Simulation summary

r2SCAN predicts that a Ga atom (bonded to 5 O; 3.01 Å from the defect) at an O vacancy holding one H (charge -1; as H on metal; the missing O was bonded to 1 In and 2 Ga; nearest metals Ga at 1.5 Å, Zn at 1.6 Å, Zn at 2.3 Å, Ga at 2.5 Å and Ga at 3.0 Å) in InGaZnO<sub>4</sub> in the amorphous phase (remark: such values missed their lab check; a learned potential made the glass; metals trap two of the electrons, and in HSE06 such forms are almost never as stable as charge +1) has a ⁷¹Ga quadrupole coupling constant (C_Q) of 14.0 MHz and an electric field gradient asymmetry parameter of 0.34.